{"compound": "RbZnInAs2", "space_group": "C2/m", "method": "DFT-HSE06", "theoretical least direct gap [eV]": 1.10, "theoretical band gap with spin-orbit coupling [eV]": 1.06}
{"compound": "MgMnV2O6", "space_group": "Cm", "method": "DFT-HSE06", "theoretical least direct gap [eV]": 2.50}
{"compound": "AcSI", "space_group": "R-3m", "method": "DFT-HSE06", "theoretical least direct gap [eV]": 4.23, "theoretical band gap with spin-orbit coupling [eV]": 3.85, "theoretical least direct gap with spin-orbit coupling [eV]": 4.19}
{"compound": "MnTiTaO6", "space_group": "P42nm", "method": "r2SCAN+U", "theoretical least direct gap [eV]": 1.22, "theoretical band gap with spin-orbit coupling [eV]": 1.22}
{"compound": "YCu3S3", "space_group": "No. 148", "method": "DFT-HSE06", "theoretical least direct gap [eV]": 2.52, "theoretical band gap with spin-orbit coupling [eV]": 2.20, "measured": "YCu3S3 (trigonal, P-3): band gap = 1.78 eV (conductivity)"}
{"compound": "BaHf(BO3)2", "space_group": "No. 167", "method": "GW (G0W0@r2SCAN)", "theoretical least direct gap [eV]": 7.75, "quasiparticle weight at valence top": 0.79, "quasiparticle weight at conduction bottom": 0.85, "theoretical band gap with spin-orbit coupling [eV]": 7.73, "theoretical least direct gap with spin-orbit coupling [eV]": 7.73}
{"compound": "C26H32Cd2N6O12", "space_group": "P-1", "method": "r2SCAN+rVV10", "theoretical least direct gap [eV]": 3.87}
{"compound": "C17H9Cl2NO3Pb", "space_group": "No. 2", "method": "DFT-HSE06", "theoretical least direct gap [eV]": 2.27, "theoretical band gap with spin-orbit coupling [eV]": 2.27, "theoretical least direct gap with spin-orbit coupling [eV]": 2.27}